Calculated properties

compound  space group  theory  remark  result
cubic samarium sesquioxide (Sm2O3)  No. 206  r2SCAN  -  isochoric specific heat at 298 K 0.297 J/(g K)
LiBa4Pu3O12  C2/m  r2SCAN  has imaginary modes; without LO-TO splitting  top optical phonon 718 cm-1
SnP2Se6  R3  r²SCAN and r²SCAN+rVV10  signs depend on the cell's orientation  ions' part of the Pockels coefficient (r33) 0.72 pm/V; ions' part of the Pockels coefficient (r22) 0.22 pm/V; ions' part of the Pockels coefficient (r11) 0.05 pm/V; ions' part of the Pockels coefficient (r51) 0.26 pm/V; ions' part of the Pockels coefficient (r41) 0.11 pm/V; ions' part of the Pockels coefficient (r13) 0.18 pm/V
rhombohedral Bi2ScInO6  No. 146  r2SCAN  -  refractive indices for light polarised (across c) 2.340; refractive indices for light polarised (along c) 2.265